1. AlBaFGe [P4/nmm, tetragonal], Ge 3d5/2 level: HSE06 core-level binding energy referenced to the Fermi level 27.88 eV
2. intermetallic Mg2Au [Pnma, orthorhombic], Mg 2p level, reference: magnesium, in space group 194: r²SCAN core-level binding energy referenced to the Fermi level 49.54 eV, core-level ΔE_b 0.04 eV, initial-state contribution to the binding energy shift -0.25 eV, final-state screening contribution to the chemical shift 0.29 eV
3. Y2Rh12Si7 [P-3], Si 2p core level, reference: silicon, in space group 227: r²SCAN core-level binding energy referenced to the Fermi level 98.86 eV, core-level ΔE_b 0.07 eV, initial-state contribution to the binding energy shift 0.23 eV, final-state screening contribution to the chemical shift -0.16 eV
4. monoclinic STa6, S 2p level, reference: 2H-TaS2, in space group 194: r²SCAN core-level binding energy referenced to the Fermi level 163.62 eV, core-level ΔE_b 2.81 eV, initial-state contribution to the binding energy shift 2.60 eV, final-state screening contribution to the chemical shift 0.21 eV